Simulation summary

Formula & Space group & Functional & Result & measured \\
\hline
PtPdCo2Si2Ge2 & Pm & DFT-PBE & crystallographic density Dx 9.080 g/cm^3; average nearest-neighbor distance ⟨dNN⟩ 2.360 angstrom; a 5.381 angstrom; lattice parameter b 3.490 angstrom; c-axis lattice parameter 6.047 angstrom; conventional unit cell angle β 90.90 ° & - \\
ordered AlP0.5Sb0.125As0.375 & R3m & DFT-PBEsol & crystallographic density Dx 3.183 g/cm^3; average nearest-neighbor distance ⟨dNN⟩ 2.406 angstrom; a 7.968 angstrom; c-axis lattice parameter 19.54 angstrom; avg. distance from As to its 4 NNs 2.452 angstrom; avg. distance from Sb to its 4 NNs 2.567 angstrom & - \\
ordered ScAl2.5In0.5O6 & R3 & DFT-PBEsol & crystallographic density Dx 4.575 g/cm^3; average nearest-neighbor distance ⟨dNN⟩ 1.907 angstrom; a 5.017 angstrom; c-axis lattice parameter 26.56 angstrom; avg. distance from In to its 6 NNs 2.158 angstrom; avg. distance from Al to its 6 NNs 1.938 angstrom & - \\
bcc barium & - & DFT-PBEsol & crystallographic density Dx 3.922 g/cm^3; avg. distance from Ba to its 8 NNs 4.227 angstrom & density = 3.6 g/cm³ (298 K, from structural data) \\
Ga2Al2PN3 & Fmm2 & DFT-PBE & crystallographic density Dx 4.185 g/cm^3; average nearest-neighbor distance ⟨dNN⟩ 1.991 angstrom; a 6.704 angstrom; lattice parameter b 6.796 angstrom; c-axis lattice parameter 9.280 angstrom; avg. distance from P to its 4 NNs 2.268 angstrom & - \\
ordered GeS0.25Te0.5Se0.25 & Pm & rVV10 & crystallographic density Dx 5.056 g/cm^3; average nearest-neighbor distance ⟨dNN⟩ 2.611 angstrom; a 4.609 angstrom; lattice parameter b 4.056 angstrom; c-axis lattice parameter 11.54 angstrom; conventional unit cell angle β 90.75 ° & - \\
ordered In0.5Al0.5BP2 & Amm2 & DFT-r2SCAN & crystallographic density Dx 3.537 g/cm^3; average nearest-neighbor distance ⟨dNN⟩ 2.145 angstrom; a 3.539 angstrom; lattice parameter b 7.085 angstrom; c-axis lattice parameter 21.52 angstrom; avg. distance from B to its 4 NNs 2.072 angstrom & - \\
CaMgF4 & P4/mmm & DFT-PBE & crystallographic density Dx 3.196 g/cm^3; average nearest-neighbor distance ⟨dNN⟩ 2.245 angstrom; avg. distance from Ca to its 8 NNs 2.334 angstrom; avg. distance from Mg to its 8 NNs 2.227 angstrom & - \\
BaSrOI2 & Ima2 & DFT-PBE & crystallographic density Dx 4.642 g/cm^3; average nearest-neighbor distance ⟨dNN⟩ 2.871 angstrom; a 6.750 angstrom; lattice parameter b 7.725 angstrom; c-axis lattice parameter 13.58 angstrom; avg. distance from Sr to its 2 NNs 2.392 angstrom & - \\
Pd6SiGe2 & P-6 & DFT-PBEsol & crystallographic density Dx 10.34 g/cm^3; average nearest-neighbor distance ⟨dNN⟩ 2.477 angstrom; a 6.603 angstrom; c-axis lattice parameter 3.455 angstrom; avg. distance from Ge to its 9 NNs 2.591 angstrom; avg. distance from Si to its 9 NNs 2.523 angstrom & - \\
ordered Hf2ZrAl0.25Ga0.75 & Fmm2 & DFT-r2SCAN & crystallographic density Dx 10.21 g/cm^3; average nearest-neighbor distance ⟨dNN⟩ 3.001 angstrom; a 9.926 angstrom; lattice parameter b 12.59 angstrom; c-axis lattice parameter 10.56 angstrom; avg. distance from Al to its 12 NNs 3.075 angstrom & - \\
ScAl2InO6 & Cm & DFT-r2SCAN & crystallographic density Dx 4.641 g/cm^3; average nearest-neighbor distance ⟨dNN⟩ 1.895 angstrom; a 11.80 angstrom; lattice parameter b 3.061 angstrom; c-axis lattice parameter 6.423 angstrom; conventional unit cell angle β 107.2 ° & - \\